Calculated properties

At the HSE level, a neutral Al vacancy (site 2 of 5) in Pt3NiCuAl7 (Amm2) (24-atom cell) shows a density of states within about 0.4 eV of the Fermi level of 0.334 states/eV per atom.

According to r²SCAN, neutral antisite tin on the bismuth sublattice (Sn_Bi) in tetragonal Au2Ag2SnBi (I4mm) (30-atom cell) has a density of states within about 0.4 eV of the Fermi level of 0.326 states/eV per atom.

According to HSE, BaMg11Zn (P-1) has a density of states within about 0.4 eV of the Fermi level of 0.392 states/eV per atom.

At the HSE level, Ag substituting for Au (next to 2 Si) in Ba2Au3Si (Pmm2) (1 in 12) shows a density of states within about 0.4 eV of the Fermi level of 0.453 states/eV per atom.

At the HSEsol level, an iodine dopant on a tellurium site (I_Te) (site 1 of 2) in trigonal ordered PtS0.25Se1.25Te0.5 (P3m1) (1 in 6) shows a density of states within about 0.4 eV of the Fermi level of 0.245 states/eV per atom.

According to GGA-PBEsol, monoclinic Ag3Ni3TeO8 (C2/m) has a density of states within about 0.4 eV of the Fermi level of 0.261 states/eV per atom and a largest spin moment on one atom of 1.318 μB.

According to r²SCAN, La2Cu3AuAs4 (C222) has a density of states within about 0.4 eV of the Fermi level of 0.203 states/eV per atom.

At the r²SCAN level, a cadmium dopant on a zinc site (Cd_Zn) in tetragonal BaAuZn2Si (I4mm) (1 in 10) shows a density of states within about 0.4 eV of the Fermi level of 0.357 states/eV per atom.